adsorbate-free m-ZrO2(-111), ligand transfer O* + Hacac → O-H* + acac*, which hands acac to a top Zr atom (originally bonded to 6 O), 1.33 nm² surface cell / rev-vdW-DF2//r2SCAN+rVV10 (remark: not checked against measurements) / pre-reaction adsorption energy, negative for a bound state: -1.40 eV / energy change from the separated reactants to the product: -2.03 eV / reaction energy (from the separated reactants to the product, in the surface's lowest form found): -2.25 eV